| Formula | Space group | Theory | Nearest-neighbour Li–I distance [Å] | Nearest-neighbour Na–I distance [Å] | Nearest-neighbour K–I distance [Å] |
|---|---|---|---|---|---|
| KNaLiI3 | P21/m | r²SCAN+rVV10 | 2.68 | 3.13 | 3.45 |